Calculated properties

| formula | system | theory | remark | result |
|---|---|---|---|---|
| CHCHCHCHCCH2C* + O* → CHCCHCHCCH2C* + OH* on Ir(100) | - | rev-vdW-DF2 | not checked against measurements | reaction energy E_rxn, non-interacting separate adsorbates -0.70 eV |
| step in which adsorbed RuHF4 and adsorbed H react to give adsorbed RuF4 and adsorbed H2 on Al/Ru-terminated RuAl(110) | - | rev-vdW-DF2 | this method puts whole depositions too far uphill | reaction energy E_rxn, non-interacting separate adsorbates -0.19 eV |
| α-cristobalite SiO2(101) with a single-silanol surface concentration of 4.9 × 10¹⁴ cm⁻² | reaction O-Al(iBu)2* + H → O-Al(iBu)* + isobutane (ligand's removal by a hydrogen atom; following O-H* + Al(iBu)3 → O-Al(iBu)2* + isobutane; the grafted Al is bonded to one O and one OH of the surface), 1.63 nm² cell | r2SCAN+rVV10 | not checked against measurements | reaction energy from separated reactants to separated products -0.88 eV; ΔE (separated reactants → adsorbed products, before desorption) -1.18 eV; gaseous product desorption energy 0.30 eV |
| elementary step SiH3Cl* → SiH2Cl* + H* on CoSi(100) (Co/Si termination, CO precoverage 3.4 nm⁻²) | 1.17 nm² cell | r2SCAN+rVV10//rev-vdW-DF2 | not checked against measurements; it may split as it lands; the slab's lower magnetic state isn't used | reaction energy E_rxn, non-interacting separate adsorbates -0.23 eV |
| the reaction Hf(CH3O)(CH3)* → Hf(CH3O)* + CH3* on Hf/N-terminated HfN(100) | - | rev-vdW-DF2 | this method puts whole depositions too far uphill | reaction energy E_rxn, non-interacting separate adsorbates 1.03 eV |
| surface reaction CHCHCCC* → CHCHC* + C2* on η2 CuAl(001) (Al/Cu termination, b < c < a setting) | - | optB88-vdW//rev-vdW-DF2 | not checked against measurements | reaction energy E_rxn, non-interacting separate adsorbates 0.93 eV |
| HCHO(a) → HCO(a) + H(a) on Ru(0001) precovered with 1.3 1,5-COD/nm² | 1.59 nm² cell, cod: 1,5-cyclooctadiene | r2SCAN+rVV10//rev-vdW-DF2 | not checked against measurements | reaction energy E_rxn, non-interacting separate adsorbates -0.42 eV |
| otherwise H-covered Ge(110) | reaction Ga(CH3)2* + H* → GaCH3* + CH4(g) (elimination from an adsorbed fragment; the group's CH3 leaves with the other site's H) at two bonded surface atoms (Ge-Ga(CH3)2 and Ge-H), 1.36 nm² cell | ωB97M-V//r2SCAN+rVV10 | not checked against measurements | reaction energy ΔEr to the isolated products 0.91 eV; pre-desorption reaction energy (to adsorbed products) 0.70 eV; product desorption energy 0.21 eV |
| the reaction Co(tmeda)Cl2* + SiCl3* → Co(tmeda)Cl* + SiCl4* on Si-terminated CoSi2(111) | tmeda: tetramethylethylenediamine | RPBE//rev-vdW-DF2 | this method puts whole depositions too far uphill | reaction energy E_rxn, non-interacting separate adsorbates -0.09 eV |
| the reaction HI* → H* + I* on Mo(321) precovered with 6.3 I per nm² | 1.11 nm² cell | RPBE//rev-vdW-DF2 | not checked against measurements; an adsorbed state may be short-lived | reaction energy E_rxn, non-interacting separate adsorbates -1.75 eV |
| CNH2(a) → CNH(a) + H(a) on the Al-terminated (10-11) face of Ni2Al3 | - | optB88-vdW//rev-vdW-DF2 | not checked against measurements | reaction energy E_rxn, non-interacting separate adsorbates -0.10 eV |
| H-terminated Si(111) (one H per surface Si atom) | etch step (*Si)SiBr3 + H(g) → *Si• + SiHBr3(g) (H• breaking the last Si-Si back bond), 1.15 nm² cell | HSE06-D3(BJ)//r2SCAN+rVV10 with a ωB97M-V cluster correction | not checked against measurements | reaction energy from separated reactants to separated products -0.64 eV; energy of the adsorbed products relative to the separated reactants -1.09 eV; desorption energy of the gas-phase product 0.45 eV |